With HSE, we obtain for Pb7Sn3 [C2/m] (+1% biaxial strain in the (001) plane) a density of states within about 0.2 eV of the Fermi level of 0.448 states/eV per atom, an energy relative to the unstrained cell of 1.459 meV/atom and a mean in-plane stress, positive in tension of 0.805 GPa.
Calculations on A15 Cr₃Si ((110) plane strained biaxially by -2.4%) with r²SCAN yield a density of states within about 0.2 eV of the Fermi level of 0.626 states/eV per atom, an energy relative to the unstrained cell of 23.19 meV/atom and a mean in-plane stress, positive in tension of -14.32 GPa.
With GGA-PBEsol, we obtain for RuSiV [P6₃/mmc] a density of states within about 0.2 eV of the Fermi level of 0.686 states/eV per atom.
With AM05, we obtain for Ni₂Sc₃Zn [P4/mmm] (remark: doubtful) a density of states within about 0.2 eV of the Fermi level of 0.718 states/eV per atom.